cubic ordered Nb₃Al₀.₅Ga₀.₅ [Pm3̄] was studied in LDA, where its volume per atom equals 16.5 Å³ per atom.
monoclinic Nb₂Co₂Al [C2/m] was studied in HSE06, where its volume per atom equals 14.1 Å³ per atom.
Within MACE-MPA-0 (machine-learned potential), hexagonal Co₅Cu [P6̄m2] is found to have a volume per atom of 11.1 Å³ per atom.
La3Y5O12 [Pm] was studied in PBEsol, where its volume per atom equals 13.6 Å³ per atom.